Within OFR2, HfZrSn in I4mm is found to have a formation energy of -0.40 eV/atom. PbSnMo₂O₈ in P2₁, No. 4 was studied in GAM, where its formation energy equals -1.64 eV/atom. Within PBEsol, Li2BaSrSb2 in P-4m2 is found to have a formation energy of -0.79 eV/atom. Hg₂Cu₄SiGeS₈ in Pm, No. 6 was studied in HSE06, where its formation energy equals -0.47 eV/atom. RuMo₂Ti in Immm, No. 71 was studied in optB88-vdW, where its formation energy equals -0.23 eV/atom. Within mBEEF, SrCoF6 in R-3m (remark: doubtful: it includes the strain energy of another functional's geometry) is found to have a formation energy of -2.70 eV/atom. La₂AsSe in R3̄m, No. 166 was studied in HSE06 (remark: doubtful: it includes the strain energy of another functional's geometry), where its formation energy equals -2.07 eV/atom. Within RPA@r2SCAN, CuAg in Pm3̄m, No. 221 is found to have a formation energy of 0.10 eV/atom. Within PET-OMAD-S (machine-learned potential), V4ZnGeC2 in P-6m2 is found to have a formation energy of -0.50 eV/atom. Within r²SCAN, Hg4SSeTe2 in I-42m is found to have a formation energy of -0.20 eV/atom. SrAuAl3 in I4mm was studied in PBEsol, where its formation energy equals -0.51 eV/atom. LuNaPoTe in R3̄m, No. 166 ((2+2) SL) was studied in r2SCAN+D3(BJ)-ATM+SOC, where its formation energy equals -1.30 eV/atom. Within HSE06, CdCsP in P6̄m2, No. 187 is found to have a formation energy of -0.36 eV/atom. Ti2TaMoSi4 in Pmm2 was studied in PBEsol, where its formation energy equals -0.45 eV/atom. Ta₂YScO₈ in P2, No. 3 was studied in N12 (remark: doubtful: it includes the strain energy of another functional's geometry), where its formation energy equals -3.18 eV/atom. Within PET-OMat-S (machine-learned potential), Hg4MnSe2Te3 in Imm2 (remark: not the ground state) is found to have a formation energy of -0.16 eV/atom.